Calculated properties

| crystal | symmetry | case | method | remark | result |
|---|---|---|---|---|---|
| Hf4O11Sr4 | No. 38 | in the unit cell of Sr4Ti4O11 | HSE06 hybrid DFT | - | theoretical lowest direct bandgap 1.943 eV; median energy of optical excitations 9.214 eV |
| P4Pb2SiSn | No. 82 | - | SOGGA11 | doubtful: it relaxed to a cell whose proportions differ from the given one's by over 8% | theoretical lowest direct bandgap 0.516 eV |
| In2SSe2 | No. 9 | - | PBEsol+D3(BJ) | - | theoretical lowest direct bandgap 0.854 eV |
| BrSbTe | No. 156 | - | HSE06+D3 | - | theoretical lowest direct bandgap 1.342 eV; median energy of optical excitations 3.987 eV |